{"compound": "bare Mo(110)", "system": "surface Mo atom (bonded to 10 Mo, and to Ru of the adsorbate; 0.1 Å above the adsorbate-free surface's top heavy atom) beside intact adsorbed (2,4-dimethylpentadienyl)(ethylcyclopentadienyl)ruthenium, coverage 0.89 per nm²", "method": "r2SCAN ΔSCF on r2SCAN+rVV10 geometries", "remark": "its lab check passed, but had no case like this; partly dissociated, with a bond stretched by over 18%", "Mo 3d5/2 XPS peak position on a Fermi-referenced binding-energy scale calibrated with one measured line [eV]": 227.73, "Mo 3d5/2 core-level shift with respect to the substrate line [eV]": -0.16, "Mo 3d5/2 initial-state shift vs. the substrate line [eV]": -0.04, "screening component of the substrate-referenced molybdenum 3d5/2 binding-energy shift [eV]": -0.12}